{"formula": "cleavage of the Hf–O bond of the hafnium silicate cluster model Hf(OH)₃-OSi(OH)₃ by HF₂⁻ in water", "case": "explicit solvation by 3 further H2O, 1 mol dm⁻³ etchant, mechanism in which the metal first coordinates the new ligand", "xc": "LC-ωPBE-D3(BJ)/SMD//B3LYP-D4", "remark": "this method missed its lab check; rough, as its top isn't a saddle; the metal has fewer neighbors than in many solids, so may react far more easily than its film; the metal may hold too few waters; ωB97M-V's barriers on metals are below measured ones; forms with a further bridge, which can be much lower, were left out", "Gibbs energy of activation at 25 °C taken as the largest increase from the reactants or any preceding minimum [kJ mol⁻¹]": 59.0, "log10 k (Eyring, per bond, k in s⁻¹, 25 °C, 1 M etchant)": 2.5}
{"formula": "gaseous triethylphosphine (PEt3)", "case": "C atom (bonded to 2 H, C and P; one of 3 alike), isolated molecule", "xc": "r2SCAN on r2SCAN+rVV10 geometries", "Q_Bader of C (ground state) [e]": -0.47, "QTAIM charge of C in the presence of the core hole, including the hole's charge [e]": -1.27}
{"formula": "amorphous In-Ga-O with In:Ga = 1:1", "case": "O atom (bonded to 3 In at 2.04 to 2.08 Å), pristine, quenched model 2", "xc": "DFT (r2SCAN)", "remark": "such values missed their lab check; a learned potential made the glass", "¹⁷O C_Q [MHz]": 5.95, "quadrupole asymmetry parameter η": 0.87}
{"formula": "bare (110) face of RuAl", "case": "surface Ru atom (bonded to 6 Al and 4 Ru, and to N of the adsorbate; level with the adsorbate-free surface's top heavy atom; one of 2 alike) beside intact adsorbed NH, adsorption density 1.00 nm⁻²", "xc": "r2SCAN ΔSCF on r2SCAN+rVV10 geometries", "remark": "its lab check passed, but had no case like this; its calibration, in a metal, may not carry over", "Ru 3d5/2 core-level binding energy relative to EF (calibrated against one experimental peak) [eV]": 279.04}
{"formula": "Ru(0001), with a quarter layer of O in hcp hollows (2×2)", "case": "Pt atom (in C8H13Pt; bonded to 7 C, and to 2 Ru of the surface) of the adsorbed product of the step Pt(MeCp)Me3 → Pt(MeCp)Me2* + Me*, coverage 0.99 per nm²", "xc": "PBEsol ΔSCF on r2SCAN+rVV10 geometries", "remark": "not checked against measurements; the product may have lower forms; less sure for a transition metal in a compound", "core-level Pt 4f7/2 binding-energy shift (relative to Pt bonded to 8 C in gaseous Pt(MeCp)Me3, after adding the adsorbate-free surface's work function) [eV]": -0.91}
{"formula": "gaseous Rh(acac)(chd)", "case": "name: (acetylacetonato)(1,3-cyclohexadiene)rhodium", "xc": "binary-encounter-Bethe (BEB) theory on Hartree-Fock orbitals with an ωB97M-V threshold", "remark": "not checked against measurements; Hartree-Fock's electronic state may differ from DFT's", "σ_max (total electron-impact ionization) [Å²]": 33.4, "electron impact energy at maximum σ_ion [eV]": 80}
{"formula": "amorphous In-Ga-O with In:Ga = 1:2", "case": "O atom (bonded to 1 In and 2 Ga; 3.18 Å from the defect) at an O vacancy holding one H (charge -1; as H on metal; the missing O was bonded to 2 In and 1 Ga; nearest metals Ga at 1.5 Å, In at 2.0 Å, In at 2.4 Å, Ga at 3.0 Å and Ga at 3.4 Å)", "xc": "DFT (r2SCAN)", "remark": "not checked against measurements; a learned potential made the glass; metals trap two of the electrons, and in HSE06 such forms are almost never as stable as charge +1; without the cell's charged background, about 0.2 eV higher per unit of positive charge; with the core hole its sign may differ", "initial-state O 1s core-level binding energy shift relative to the O average in the defect-free film [eV]": -0.41, "initial-state chemical shift of the O 1s XPS binding energy from the same atom's defect-free value [eV]": -0.02}
{"formula": "Al(CH₃)₂Cl₂(ads) on Al-terminated CuAl₂(001), θ phase", "xc": "rev-vdW-DF2", "remark": "this method missed its lab check; some starts fell apart, so it may be short-lived", "formation energy relative to Al(s), CH₄(g), HCl(g) and H₂(g) [eV]": -2.82}
{"formula": "alpha-cristobalite SiO₂ (101) surface carrying 4.9 × 10¹⁴ single silanols/cm²", "case": "band of the O-H stretch of weakly hydrogen-bonded OH bonded to Si (3 modes per cell) at the reacting site before the step O-H* + Si(nPr)(OMe)3 → O-Si(nPr)(OMe)2* + MeOH, cell covering 1.6 square nanometres", "xc": "r2SCAN+rVV10", "remark": "not checked against measurements", "per-cell infrared absorption intensity for light polarized normal to the surface [km/mol]": 54}
{"formula": "wurtzite GaN with Zn on 8.33% of the cation sites and Ti on 8.33% of the cation sites", "case": "(0001) film at +2% biaxial strain, one quasi-random Ga40Zn4Ti4N48 cell", "xc": "r2SCAN+rVV10", "remark": "not checked against measurements", "kt2 (electromechanical coupling) [%]": 4.2}
{"formula": "amorphous multicomponent oxide with In, Ga and Zn cations in a mole ratio of 3:1:2", "case": "O atom (bonded to 2 In and 1 Ga; to 1 In, 1 Ga and 1 Zn without the defect; 3.71 Å from the defect) at interstitial H (charge +1; as a hydroxyl; nearest metals Zn at 2.4 Å, In at 2.5 Å, Ga at 2.6 Å, Ga at 2.9 Å and In at 2.9 Å)", "xc": "DFT (r2SCAN)", "remark": "not checked against measurements; a learned potential made the glass; includes a lasting rearrangement of the glass; without the cell's charged background, about 0.2 eV higher per unit of positive charge; with the core hole its sign may differ", "initial-state O 1s core-level binding energy shift relative to the O average in the defect-free film [eV]": -0.19, "initial-state chemical shift of the O 1s XPS binding energy from the same atom's defect-free value [eV]": 0.10}
{"formula": "gas-phase ion-pair formation e⁻ + TeMe(NCO) → TeMe⁺ + NCO⁻ + e⁻", "xc": "r2SCAN-D4//ωB97X-D3(BJ)", "remark": "not checked against measurements", "thermochemical reaction threshold ΔE(0 K) [eV]": 7.42}